NaCu3V4O12 [Im-3]; DFT (r2SCAN); magnon bandwidth: 505 meV